Calculated properties

TiHfSi2 (Cmmm, orthorhombic)
functional: MS2
remark: doubtful: it includes the strain energy of another functional's geometry
ΔEf: -0.4 eV/atom

CSi2 (Imm2, orthorhombic)
functional: GGA-PBEsol
density: 2.941 g cm⁻³
⟨dNN⟩: 1.976 Å
lattice parameter along the a axis: 3.188 Å
cell length b: 10.09 Å
lattice constant c: 4.788 Å
mean distance between the carbon site and the 4 closest atoms: 1.921 Å

Ge3Si (P-4m2, tetragonal)
functional: GFN1-xTB (tight binding)
VRH shear modulus G: 36.51 GPa
Young's modulus (Voigt–Reuss–Hill average): 93.81 GPa
elastic stiffness coefficient c11: 126.2 GPa
elastic stiffness coefficient c12: 38.10 GPa
elastic stiffness coefficient c13: 54.22 GPa
elastic stiffness coefficient c33: 108.5 GPa

CuLiNa6S4 (C2/m, monoclinic)
functional: PET-MAD-S 1.6 (machine-learned potential)
VRH shear modulus G: 15.67 GPa
Young's modulus (Voigt–Reuss–Hill average): 39.94 GPa

HfSiC2 (P3m1, trigonal)
functional: r²SCAN
lowest zone-center optical phonon frequency (negative if imaginary): 36.99 1/cm
⟨ε∞⟩: 10.09
isotropically averaged refractive index n(λ → ∞): 3.177

ZnO (P42/mnm)
functional: SevenNet-l3i5+D3(BJ) (machine-learned potential)
K0: 123 GPa
observed: ZnO (zincite, P63mc): bulk modulus = 143.5 GPa (single crystal, 298 K, adiabatic)

pyrite FeS2 (Pa-3)
functional: HSE
calculated energy gap: 1.8 eV

MoW3Se8 (P63/mmc, hexagonal)
functional: PBE+D3(BJ)
configurational energy (Pmm2 ordering taken as zero): -0.413 meV per atom